DFT results

formula & space group & system & method & remark & ²⁷Al principal hyperfine constant A$_{ii}$ (smallest in magnitude) [MHz] & ²⁷Al principal hyperfine constant A$_{ii}$ (middle in magnitude) [MHz] & principal ²⁷Al hyperfine coupling of largest magnitude [MHz] \\
\hline
wurtzite AlN & P63mc & Zn on Al's site next to a vacancy of N, charge +1, spin 1/2, about Cs symmetry, nucleus: Al with 4 N at 1.87 to 1.92 Å, 2.99 Å from the atom with the most spin, mean of 2 alike & HSE06 & rough, as it's sensitive to the k-mesh; the isotropic part lacks core polarization & 9.72 & 9.84 & 11.8 \\